At the RPBE level, diffusion of the interstitial B along the Σ7 (321)[-111] symmetric tilt grain boundary in CsCl-type NiAl (remark: not checked against measurements) shows a segregation energy from the same defect in bulk NiAl (negative if bound) of -2.40 eV.
According to HSE06, the complex formed by a Mg-on-In substitution and a P-site vacancy (MgIn–VP) in indium monophosphide (charge +1, spin 1/2, about C3v symmetry, nucleus: In with 4 P at 2.55 to 2.59 Å, 4.03 Å from the atom with the most spin, mean of 3 alike) (remark: this charge is never the stable one; the isotropic part lacks core polarization) has an isotropic ¹¹⁵In hyperfine coupling a of 30.1 MHz and an axial ¹¹⁵In hyperfine coupling b (A∥ = a + 2b) of 2.83 MHz.